{"formula": "SiH3SiHSiH3 adsorbed on a silicon-terminated TaSi2(10-12) slab precovered with 6.5 iodine atoms per nm²", "case": "1.53 nm² surface supercell", "xc": "rev-vdW-DF2", "remark": "the surface itself rearranges; the layer rearranges into a higher form than its reference, and a lower one may exist; an adsorbate has partly split; the search may have missed a lower arrangement of the layer", "shortest Si-Si bond length at the adsorbate/surface interface [Å]": 2.30, "shortest interfacial Si–Ta bond, adsorbate Si to surface Ta [Å]": 2.63, "shortest interfacial H–Ta bond, adsorbate H to surface Ta [Å]": 1.86, "d_max(Si-H) within the adsorbate [Å]": 1.76, "longest Si-Si bond length in the adsorbate [Å]": 2.69}
{"formula": "SiCl3 adsorbed on a silicon-terminated Mo3Si(110) slab precovered with 14.8 fluorine atoms per nm²", "case": "1.35 nm² surface supercell", "xc": "rev-vdW-DF2", "remark": "the surface itself rearranges; the layer rearranges into a higher form than its reference, and a lower one may exist; the layer has a lower arrangement that the search missed; may include a further rebuilding of the surface", "shortest Si-Si bond length at the adsorbate/surface interface [Å]": 2.41, "shortest interfacial Cl–Mo bond, adsorbate Cl to surface Mo [Å]": 2.57, "d_max(Cl-Si) within the adsorbate [Å]": 2.21}